When the Al(CH3)3 adsorbate on Rh(111) precovered with acetylacetonate (acac) at an areal density of 1.9 nm⁻² (1.57 nm² cell, acac: acetylacetonate) is calculated with optB88-vdW//rev-vdW-DF2 (remark: the same calculation in rev-vdW-DF2 missed its lab check on clean surfaces; an adsorbed state may be short-lived; the clean surface's cell may differ in width), the adsorption energy relative to that on the clean surface (positive = destabilized) is 0.26 eV.
We ran DD-r2SCAN on the complex formed by a C substitutional on O and H in an interstitial position in HZO (HfZrO4) in Pc, no. 7 (O site, 1 Hf + 2 Zr neighbours at a mean 2.11 Å, net moment 0 μB at charge +1 and 1 μB at charge 0) (remark: a lower electronic state was found; one charge is never the lowest (negative U); one vibration describes it poorly; such values missed their lab check) and found that its Huang-Rhys parameter for charge state +1, from the relaxed geometry of charge state 0 is 38, its accepting-mode phonon energy ħΩ for charge state +1, along the +1/0 configuration coordinate is 65 meV and its accepting-mode phonon energy ħΩ for charge state 0, along the +1/0 configuration coordinate is 38 meV.
We ran transition-state theory on r2SCAN+rVV10 on the reaction Si-O + H2 → Si-H + H-O of one molecule with one Si-O bond in MgSiO3 (amorphous) (one representative site: d(Si–O) = 1.63 Å, attacked Si neighbors 4 O, leaving O neighbors 1 Si + 2 Mg, ∠Si–O–X = 117°, 125° from this bond) (remark: not checked against measurements; a learned potential made the glass; other bonds change too; the highest of 3 saddles; includes the molecule's move from another atom, where it may react more easily; rough, as the saddle's unstable mode wasn't resolved; a higher saddle may lie on the way; no tunnelling or back reaction) and found that its decadic logarithm of the kinetic prefactor in s⁻¹ with the zero-point vibrational term at 25 °C is 13.0, its decadic logarithm of the kinetic prefactor in s⁻¹ with the zero-point vibrational term at 400 °C is 12.9 and its decadic logarithm of the kinetic prefactor in s⁻¹ with the zero-point vibrational term at 900 °C is 12.8.
When an O atom (bonded to 1 In and 2 Zn; 3.53 Å from the defect) at interstitial H (charge -1; as a hydroxyl; nearest metals Zn at 2.5 Å, Zn at 2.6 Å, Ga at 2.6 Å, Zn at 2.7 Å and Zn at 3.0 Å) in a-InGaZnO (In:Ga:Zn = 5:1:6) is calculated with r²SCAN (remark: such values missed their lab check; a learned potential made the glass; it may ionize in a larger cell; metals trap two of the electrons, and in HSE06 such forms are almost never as stable as charge +1; includes a lasting rearrangement of the glass), the ¹⁷O C_Q is 4.90 MHz and the EFG asymmetry parameter η is 0.59.